First-principles data

| Formula | Case | Functional | Remark | Thermodynamic transition level ε(0/-1) relative to the β-Ga2O3 VBM [eV] |
|---|---|---|---|---|
| O vacancy with added N near the interface of amorphous SiO2 on β-Ga2O3(-201) | β-Ga2O3, d = 1.0 Å from interface 1 | r2SCAN meta-GGA | one site in one model; a metastable level in HSE06; the same calculation in HSE06 missed its lab check | 0.88 |